Simulation summary

Compound, Functional, Remark, Result
non-crystalline AlHfSiOx (Al:Hf:Si = 40:36:24), r2SCAN+rVV10, a learned potential made the glass, volumetric mass density 5.455 g cm⁻³; modulus of elasticity 122 GPa; ⟨CN_cation⟩ 4.98; mean bond distance 1.906 angstrom; ΔE_f -3.32 eV atom⁻¹
amorphous Pb50Si50 oxide, r2SCAN+rVV10, a learned potential made the glass, volumetric mass density 5.732 g cm⁻³; modulus of elasticity 42.7 GPa; ⟨CN_cation⟩ 4.43; mean bond distance 2.074 angstrom; ΔE_f -2.33 eV atom⁻¹
"non-crystalline Si-Zr-O-N (cation ratio Si:Zr = 95:5, N/(N+O) = 0.59)", r2SCAN+rVV10, a learned potential made the glass, volumetric mass density 2.927 g cm⁻³; modulus of elasticity 168 GPa; ⟨CN_cation⟩ 4.08; mean bond distance 1.733 angstrom; ΔE_f -1.77 eV atom⁻¹
non-crystalline TaLaGeOx (Ta:La:Ge = 59:33:8), r2SCAN+rVV10, a learned potential made the glass, volumetric mass density 7.072 g cm⁻³; modulus of elasticity 90.8 GPa; ⟨CN_cation⟩ 6.19; mean bond distance 2.182 angstrom; ΔE_f -3.21 eV atom⁻¹
non-crystalline In-Ga-Sn-O (cation ratio In:Ga:Sn = 43:40:17), r2SCAN+rVV10, a learned potential made the glass, volumetric mass density 6.269 g cm⁻³; modulus of elasticity 118 GPa; ⟨CN_cation⟩ 5.29; mean bond distance 2.048 angstrom; ΔE_f -1.86 eV atom⁻¹
non-crystalline TiSiAlOx (Ti:Si:Al = 75:15:10), r2SCAN+rVV10, a learned potential made the glass, volumetric mass density 3.584 g cm⁻³; modulus of elasticity 115 GPa; ⟨CN_cation⟩ 5.17; mean bond distance 1.883 angstrom; ΔE_f -3.22 eV atom⁻¹
non-crystalline SiZrTiBOx (Si:Zr:Ti:B = 73:12:9:6), r2SCAN+rVV10, a learned potential made the glass, volumetric mass density 2.624 g cm⁻³; modulus of elasticity 61.2 GPa; ⟨CN_cation⟩ 4.07; mean bond distance 1.683 angstrom; ΔE_f -3.03 eV atom⁻¹
"a-Fe–Zr–B (63 at.% Fe, 20 at.% Zr and 17 at.% B)", r2SCAN meta-GGA, a learned potential made the glass, volumetric mass density 7.138 g cm⁻³; CN_avg 11.8; mean bond distance 2.611 angstrom; ΔE_f -0.0303 eV atom⁻¹
non-crystalline BSiOx (B:Si = 70:30), r2SCAN+rVV10, a learned potential made the glass, volumetric mass density 1.956 g cm⁻³; modulus of elasticity 32.4 GPa; ⟨CN_cation⟩ 3.30; mean bond distance 1.458 angstrom; ΔE_f -2.66 eV atom⁻¹
amorphous Si63Y25Ta12 oxide, a learned potential, -, volumetric mass density 3.610 g cm⁻³; atom density 68.98 atoms/nm³; ⟨CN_cation⟩ 4.758
non-crystalline germanium zinc oxide (Zn/(Ge+Zn) = 0.11), r2SCAN+rVV10, a learned potential made the glass, volumetric mass density 3.776 g cm⁻³; modulus of elasticity 44.9 GPa; ⟨CN_cation⟩ 4.09; mean bond distance 1.779 angstrom; ΔE_f -1.69 eV atom⁻¹
amorphous Sb49In19Te32, r2SCAN+rVV10, a learned potential made the glass, volumetric mass density 6.163 g cm⁻³; modulus of elasticity 29.8 GPa; CN_avg 3.22; mean bond distance 2.926 angstrom; ΔE_f -0.0392 eV atom⁻¹
non-crystalline lanthanum silicon oxide (Si/(La+Si) = 0.11), r2SCAN+rVV10, a learned potential made the glass, volumetric mass density 5.993 g cm⁻³; modulus of elasticity 76.4 GPa; ⟨CN_cation⟩ 6.27; mean bond distance 2.410 angstrom; ΔE_f -3.62 eV atom⁻¹
non-crystalline HfAlZrYOx (Hf:Al:Zr:Y = 43:26:26:5), r2SCAN+rVV10, a learned potential made the glass, volumetric mass density 6.799 g cm⁻³; modulus of elasticity 143 GPa; ⟨CN_cation⟩ 6.00; mean bond distance 2.068 angstrom; ΔE_f -3.59 eV atom⁻¹
non-crystalline LaTiHfTaOx (La:Ti:Hf:Ta = 57:27:11:5), r2SCAN+rVV10, a learned potential made the glass, volumetric mass density 6.172 g cm⁻³; modulus of elasticity 97.0 GPa; ⟨CN_cation⟩ 6.53; mean bond distance 2.310 angstrom; ΔE_f -3.64 eV atom⁻¹
non-crystalline indium aluminum oxide (In0.66Al0.34O1.5), r2SCAN+rVV10, a learned potential made the glass, volumetric mass density 5.741 g cm⁻³; modulus of elasticity 116 GPa; ⟨CN_cation⟩ 5.21; mean bond distance 2.046 angstrom; ΔE_f -2.26 eV atom⁻¹
"non-crystalline Hf-Ba-Al-O-N (cation ratio Hf:Ba:Al = 60:35:5, N/(N+O) = 0.15)", r2SCAN+rVV10, a learned potential made the glass, volumetric mass density 7.308 g cm⁻³; modulus of elasticity 82.5 GPa; ⟨CN_cation⟩ 5.99; mean bond distance 2.357 angstrom; ΔE_f -3.21 eV atom⁻¹
non-crystalline aluminum lanthanum oxide (Al0.54La0.46O1.5), r2SCAN+rVV10, a learned potential made the glass, volumetric mass density 4.829 g cm⁻³; modulus of elasticity 98.3 GPa; ⟨CN_cation⟩ 5.47; mean bond distance 2.193 angstrom; ΔE_f -3.49 eV atom⁻¹
non-crystalline GeSiTe (atomic ratio Ge:Si:Te = 20:10:70), a learned potential, -, volumetric mass density 4.985 g cm⁻³; atom density 28.15 atoms/nm³; ⟨CN⟩ 2.67
non-crystalline Sn-Ga-In-O (cation ratio Sn:Ga:In = 48:32:20), r2SCAN+rVV10, a learned potential made the glass, volumetric mass density 6.335 g cm⁻³; modulus of elasticity 127 GPa; ⟨CN_cation⟩ 5.50; mean bond distance 2.041 angstrom; ΔE_f -1.84 eV atom⁻¹
non-crystalline InGaGeOx (In:Ga:Ge = 64:18:18), r2SCAN+rVV10, a learned potential made the glass, volumetric mass density 6.255 g cm⁻³; modulus of elasticity 108 GPa; ⟨CN_cation⟩ 5.33; mean bond distance 2.068 angstrom; ΔE_f -1.82 eV atom⁻¹
amorphous Y70Ti30 oxide, r2SCAN+rVV10, a learned potential made the glass, volumetric mass density 4.837 g cm⁻³; modulus of elasticity 118 GPa; ⟨CN_cation⟩ 6.22; mean bond distance 2.207 angstrom; ΔE_f -3.71 eV atom⁻¹
non-crystalline TaZrAlOx (Ta:Zr:Al = 73:22:5), r2SCAN+rVV10, a learned potential made the glass, volumetric mass density 7.287 g cm⁻³; modulus of elasticity 111 GPa; ⟨CN_cation⟩ 5.98; mean bond distance 2.013 angstrom; ΔE_f -3.16 eV atom⁻¹
amorphous Si71Al29 oxynitride with 39% N, r2SCAN+rVV10, a learned potential made the glass, volumetric mass density 2.838 g cm⁻³; modulus of elasticity 153 GPa; ⟨CN_cation⟩ 4.10; mean bond distance 1.727 angstrom; ΔE_f -2.20 eV atom⁻¹
non-crystalline AlScSiOx (Al:Sc:Si = 55:35:10), r2SCAN+rVV10, a learned potential made the glass, volumetric mass density 3.227 g cm⁻³; modulus of elasticity 126 GPa; ⟨CN_cation⟩ 4.87; mean bond distance 1.914 angstrom; ΔE_f -3.38 eV atom⁻¹
"a-Co–Hf–Zr (73 at.% Co, 20 at.% Hf and 7 at.% Zr)", r2SCAN meta-GGA, a learned potential made the glass, volumetric mass density 10.41 g cm⁻³; mean bond distance 2.675 angstrom; ΔE_f -0.0846 eV atom⁻¹
amorphous Sn72Zr28 oxide, r2SCAN+rVV10, a learned potential made the glass, volumetric mass density 6.176 g cm⁻³; modulus of elasticity 130 GPa; ⟨CN_cation⟩ 6.04; mean bond distance 2.090 angstrom; ΔE_f -2.25 eV atom⁻¹
non-crystalline TaSiSrOx (Ta:Si:Sr = 53:25:22), r2SCAN+rVV10, a learned potential made the glass, volumetric mass density 5.934 g cm⁻³; modulus of elasticity 71.8 GPa; ⟨CN_cation⟩ 5.59; mean bond distance 2.092 angstrom; ΔE_f -3.09 eV atom⁻¹
"a-Zr–Al–Co (78 at.% Zr, 15 at.% Al and 7 at.% Co)", r2SCAN meta-GGA, a learned potential made the glass, volumetric mass density 6.201 g cm⁻³; CN_avg 12.3; mean bond distance 3.107 angstrom; ΔE_f -0.0740 eV atom⁻¹
"a-Co–Y–B (72 at.% Co, 8 at.% Y and 20 at.% B)", r2SCAN meta-GGA, a learned potential made the glass, volumetric mass density 7.659 g cm⁻³; CN_avg 11.8; mean bond distance 2.483 angstrom; ΔE_f -0.0120 eV atom⁻¹
a-Ni–Ta (63 at.% Ni and 37 at.% Ta), r2SCAN meta-GGA, a learned potential made the glass, volumetric mass density 13.01 g cm⁻³; CN_avg 12.3; mean bond distance 2.660 angstrom; ΔE_f -0.151 eV atom⁻¹
"a-Ni–Fe–P (67 at.% Ni, 10 at.% Fe and 23 at.% P)", r2SCAN meta-GGA, a learned potential made the glass, volumetric mass density 7.873 g cm⁻³; CN_avg 11.8; mean bond distance 2.472 angstrom; ΔE_f -0.291 eV atom⁻¹